DFT results

Zn at the Σ5 (310)/[001] symmetric tilt GB in body-centred cubic W, replacing W at the most open boundary site, coverage of one solute atom per 0.79 nm² / DFT (r2SCAN) (remark: this method missed its lab check) / segregation energy relative to a substitutional site in bulk W (negative = favorable segregation) -0.18 eV